ligand exchange between [Hf(OH)₆]²⁻ and C₂H₄O₂ in water (yielding [Hf(C₂H₃O₂)(OH)₅]²⁻ + H₂O), ligand, in any protonation state: acetate; ωB97M-V/SMD//B3LYP-D4 with 12 explicit outer waters (remark: not checked against measurements, and ωB97M-V/SMD's mean absolute error on binding constants is 1.8 log units; a structure keeps a stray imaginary mode); log10 of the equilibrium constant at 25 °C 7.0; standard Gibbs energy of reaction at 25 °C -39.8 kJ/mol
amorphous SiO2 with 4.1 OH per nm², reaction [C2H2N3]* + Ru(EtCp)2 → EtCp* + [C2H2N3]Ru(EtCp) (Ru(EtCp)2 = bis(ethylcyclopentadienyl)ruthenium) at a full inhibitor layer of 1,2,4-triazole (bound by triazole + OH* → C2H2N3* + H2O; 3.4 per nm²), 1.45 nm² cell; optB88-vdW//r2SCAN+rVV10 (remark: not checked against measurements; a higher saddle may lie on the way; from a constrained structure, not a true saddle; one patch of a glass that a learned potential made; the slab has a lower form); transition-state energy (relative to the separated reactants) 2.00 eV; activation barrier (from the adsorbed state) 3.02 eV